DFT results

## underdense amorphous InGaZnO4 of density 4.75 g/cm³, O atom (bonded to 2 In, 1 Ga and 1 Zn; 3.43 Å from the defect) at an O vacancy holding one H (charge -1; as H on metal; the missing O was bonded to 3 In; nearest metals In at 1.6 Å, In at 1.9 Å, In at 2.1 Å, Zn at 3.0 Å and Zn at 3.3 Å)
LAK on r2SCAN geometries results
remark: such values missed their lab check; a learned potential made the glass; it may ionize in a larger cell; metals trap two of the electrons, and in HSE06 such forms are almost never as stable as charge +1
C_Q(¹⁷O): -2.34 MHz

## amorphous In-Ga-Zn oxide (In:Ga:Zn = 2:2:1), O atom (bonded to 2 In and 1 Ga; 3.40 Å from the defect) at interstitial H (charge +1; as a hydroxyl; nearest metals Ga at 2.5 Å, Zn at 2.6 Å, In at 2.8 Å, In at 2.8 Å and In at 3.0 Å)
r²SCAN results
remark: such values missed their lab check; a learned potential made the glass
C_Q(¹⁷O): 4.97 MHz
η_Q: 0.51